First-principles data

r²SCAN+rVV10 predicts that C20H34N6NiO4 (P-1) has a magnetic moment at the Ni site of 1.59 μB.